Computed values

Hg2S3Se2Zn3 [R3m], neutral Zn interstitial (Zn_i), cell size N_atoms = 40 by PBEsol+U → total magnetization of the cell 0.000 Bohr magnetons, maximum local spin moment 0.000 Bohr magnetons
Ag3FrRb2Sb2 [R-3m], neutral missing Fr atom (V_Fr), cell size N_atoms = 32 by r2SCAN+D4 (remark: doubtful) → total magnetization of the cell 0.002 Bohr magnetons, maximum local spin moment 0.000 Bohr magnetons
2H-WTe2 [P63/mmc], Ti substituting for W, 12.5% Ti by r2SCAN (remark: doubtful: the moment doesn't fit the electron count, so bands are partly filled on this k-mesh) → total magnetization of the cell 1.444 Bohr magnetons, maximum local spin moment 0.285 Bohr magnetons
C40 chromium disilicide, Cl substitutional on Si (Cl_Si), 1/18 substitution by BEEF-vdW → total magnetization of the cell 0.985 Bohr magnetons, maximum local spin moment 0.635 Bohr magnetons
Ni4O8Zn [R-3m], neutral missing O atom (V_O) (3-fold site), cell size N_atoms = 26 by HSE12 (remark: not the ground state) → total magnetization of the cell 6 Bohr magnetons, maximum local spin moment 1.749 Bohr magnetons
lanthanum yttriate (LaYO3) [Imma], Ca substitutional on La (Ca_La), 1/6 substitution by vdW-DF-cx → total magnetization of the cell 0.910 Bohr magnetons, maximum local spin moment 0.473 Bohr magnetons
Cd4Hg3MgS8 [P3m1], Sb substitutional on Hg (Sb_Hg) (site 3 of 3), 1/9 substitution by PBEsol (remark: doubtful: the moment doesn't fit the electron count, so bands are partly filled on this k-mesh) → total magnetization of the cell 0.556 Bohr magnetons, maximum local spin moment 0.139 Bohr magnetons
wurtzite-stannite CdCu2Se4Si, Nb substitutional on Cd (Nb_Cd), 1/4 substitution by r2SCAN+D3(BJ)-ATM → total magnetization of the cell 1.005 Bohr magnetons, maximum local spin moment 0.762 Bohr magnetons